DFT results

Within MACE-MPA-0 (machine-learned potential), TiCo2Ga (P4/mmm) is found to have an elastic stiffness c44 of 96.71 GPa, a Poisson's ratio (Hill) of 0.313, an aggregate compressional wave velocity VP of 5.879 km s⁻¹, a vt (polycrystal) of 3.066 km s⁻¹ and a Debye temperature derived from elastic moduli of 440.8 K. MoSi3C4 (P3m1, trigonal) was studied in MACE-MPA-0 (machine-learned potential), where its elastic stiffness c44 equals 76.78 GPa. PdAgCuIn (P3m1, trigonal) was studied in PET-OMAD-S (machine-learned potential), where its elastic stiffness c44 equals 43.04 GPa, its Poisson's ratio (Hill) equals 0.377, its aggregate compressional wave velocity VP equals 3.937 km s⁻¹, its vt (polycrystal) equals 1.751 km s⁻¹ and its Debye temperature derived from elastic moduli equals 232.7 K. Within rigid-ion Morse (force field), Mn2SnTiO6 (R3, rhombohedral) is found to have an elastic stiffness c44 of 52.09 GPa, a Poisson's ratio (Hill) of 0.290, an aggregate compressional wave velocity VP of 6.601 km s⁻¹, a vt (polycrystal) of 3.592 km s⁻¹ and a Debye temperature derived from elastic moduli of 525.8 K.